First-principles data

D022 Al$_3$Hf (r2SCAN lattice parameters and atomic positions) was studied in r²SCAN + Boltzmann transport with a constant relaxation time (remark: this method missed its lab check on Hall coefficients for a constant mean free path; a component's sign depends on the scattering that is assumed), where its ordinary low-field Hall coefficient R$_H$ for B ∥ a at 295 K (negative for electrons) equals -0.459 ×10⁻¹⁰ m³/C, its normal Hall coefficient at 295 K in a weak magnetic field parallel to c (negative for n-type conduction) equals 1.09 ×10⁻¹⁰ m³/C and its orientationally averaged weak-field ordinary Hall coefficient at 295 K equals 0.057 ×10⁻¹⁰ m³/C.

wz-ZnO with a cation-site Mg concentration of 33.3% ((0001) film, equibiaxial strain -2%, one SQS realization, cell contents Zn$_{32}$Mg$_{16}$O$_{48}$) was studied in DFT-PBEsol (remark: not checked against measurements), where its lattice constant a equals 3.180 Å and its c equals 5.284 Å.

MoCl5 adsorbed on clean C54-TiSi$_2$(001) (slab cell with a surface area of 1.57 nm²) was studied in rev-vdW-DF2//r²SCAN+rVV10 (remark: not checked against measurements; the slab has a lower form), where its non-dissociative adsorption energy (negative if bound) equals -7.02 eV.

Si3N4 in P63/m (β-Si3N4-type structure, in compression along [0001], other stresses relaxed) was studied in DFT-PBEsol, where its true compressive stress at 0.8% compression equals 4.02 GPa, its true compressive stress at 2% compression equals 10.3 GPa, its true compressive stress at 4% compression equals 21.8 GPa, its true compressive stress at 6% compression equals 34.3 GPa, its true compressive stress at 8% compression equals 48.2 GPa and its true compressive stress at 10% compression equals 63.5 GPa.